iron aluminum silicide Fe4Al3Si (P4/mmm), Ge on the Al site (Ge(Al)) (14-fold site), 1 out of 12 | optB86b-vdW | DOS within ~0.4 eV of EF: 0.969 states/eV per atom | spin polarisation of the electronic states near the Fermi level: -31.68 % | net spin magnetisation per cell: 4.88 Bohr magnetons | maximum spin magnetic moment on a single atom: 0.628 Bohr magnetons
NaBC(11-20) surface (P6_3/mmc), film thickness 4.2 Å | HLE17 | E_vac − E_VBM: 3.73 eV
WCo (P63/mmc), Al substituting for Co, 1 in 18 | SOGGA | DOS within ~0.4 eV of EF: 0.917 states/eV per atom
Nb5Cu (P4/mmm), (110) surface, 9.3 Å film | PBEsol | γ_surf: 2.37 J/m^2
Cd3Zn2SeTe4(0 1 0) surface (Imm2), film thickness 8.8 Å | PBEsol | E_vac − E_VBM: 5.20 eV
silver nickel gallium fluoride AgNi2GaF8 (Cmmm), (0 1 0)-oriented surface, film thickness 10.1 Å | HSE06 | average nearest-neighbour interatomic distance: 1.953 angstrom | separation of the film's two opposite outermost atomic planes: 9.470 angstrom | minimum atomic pair distance r_min: 1.833 angstrom
sodium actinium iron hydride NaAcFeH6 (P3m1), neutral H-site vacancy (V(H)) (site 2 of 2), 27-atom supercell, referenced to the pure elements | r2SCAN | ΔEf: 1.44 eV
Ni5Pd3Au6Al2 intermetallic (C2) | r2SCAN (remark: doubtful: the average over energy may be far from the value at the Fermi level itself, and can even change the other way) | DOS within ~0.4 eV of EF: 0.679 states/eV per atom
Hf4Ti2SiGe3 (Amm2) | optB88-vdW | average volume per atom: 18.0 Å³ per atom
gadolinium iridium silicide GdIr2Si2 (I4/mmm), Ga on the Si site (Ga(Si)), 1 out of 10 | r2SCAN (remark: not the ground state) | ΔE_sub: 0.68 eV
Pb8S5Se3 (Pm), neutral Pb-on-S antisite (site 1 of 5), 32-atom cell | WC (remark: doubtful: the moment doesn't fit the electron count, so bands are partly filled on this k-mesh) | net spin magnetisation per cell: 1.774 Bohr magnetons | maximum spin magnetic moment on a single atom: 0.601 Bohr magnetons
silver zinc phosphate (AgZnPO4) (I-4), (1 0 0)-oriented surface, film thickness 10.2 Å | PBEsol | E_vac − E_VBM: 6.93 eV
Ag4Cu intermetallic (P4/mmm), (1 1 0)-oriented surface, film thickness 8.1 Å | EAM (force field) | γ_surf: 0.97 J/m^2
RuCu4Al2 intermetallic (I4mm) | HSE06 | DOS within ~0.4 eV of EF: 0.492 states/eV per atom
strontium rhodium indium arsenide Sr2Rh4InAs3 (C222), Au on the Rh site (Au(Rh)) (site 2 of 3), 1 out of 12 | PBEsol | ΔE_sub: 1.15 eV
SrScPt2In (I-4m2) | HSE06 | DOS within ~0.4 eV of EF: 0.489 states/eV per atom